Simulation summary

| compound | symmetry | method | result | experimental value |
|---|---|---|---|---|
| Rb<sub>2</sub>NaMoF<sub>6</sub> | Fm-3m | hybrid DFT (HSE06) | largest sphere-integrated Mo moment magnitude 1.73 μ_B | - |
| PtZnGe | P4/nmm | DFT (r2SCAN) | V/N 15.7 Å^3/atom | - |
| RbNaF<sub>2</sub> | P4/nmm | DFT (r2SCAN) | electron effective mass in the ab plane 0.51 m_0; m<sub>e</sub>* along c 0.54 m_0 | - |
| SrSF | Cmce | DFT (r2SCAN) | ⟨V<sub>Bader</sub>⟩(Sr) 17.4 Å³; ⟨V<sub>Bader</sub>⟩(S) 26.9 Å³; ⟨V<sub>Bader</sub>⟩(F) 16.0 Å³ | - |
| scandium sesquiselenide | Immm | DFT (r2SCAN) | enthalpy of formation -1.94 eV per atom | - |
| C<sub>13</sub>H<sub>14</sub>N<sub>3</sub>O<sub>4</sub>P | C2 | r2SCAN + SOC | valence-band spin-splitting energy 0.00 meV; CB spin splitting 0.00 meV | - |
| lead tetroxide | Pbam | DFT (r2SCAN) | m<sub>e</sub>* along c 0.56 m_0; electron effective mass along the b axis 0.57 m_0; electron effective mass m<sub>e</sub>* along the a direction 0.79 m_0 | - |
| Cs3UBr2Cl6 | C2/m, monoclinic | r2SCAN+U shifted to the HSE06 gap | principal refractive index at 589 nm (axis inclined 28° to c) 1.91; refractive index n<sub>b</sub> at 589 nm 1.94; refractive index n at 27° from [100] (λ = 589 nm) 2.21 | - |
| ZrIn<sub>3</sub> | I4/mmm | DFT (r2SCAN) | interband ε<sub>2</sub> averaged over 800–2500 nm 28 | - |
| MnCuGaAl | Pmmm | DFT (r2SCAN) | worst-axis resistivity scaling figure of merit ρ<sub>0</sub> × λ 11.7 ×10⁻¹⁶ Ω m²; current spin polarization 43 % | - |
| Ca<sub>2</sub>ScS<sub>3</sub> | P-3m1 | DFT (r2SCAN) | ⟨V<sub>Bader</sub>⟩(Ca) 12.9 Å³; ⟨V<sub>Bader</sub>⟩(Sc) 11.3 Å³; ⟨V<sub>Bader</sub>⟩(S) 29.4 Å³ | - |
| shandite Rh<sub>3</sub>Sn<sub>2</sub>S<sub>2</sub> | - | DFT (r2SCAN) | shear modulus G 55.1 GPa; modulus of elasticity 143 GPa; Poisson's ratio σ 0.30; calculated density 8.14 g/cc; bulk modulus of elasticity 118 GPa; universal anisotropy 0.16 | density 8.243 g/cm³ (trigonal, X-ray density) |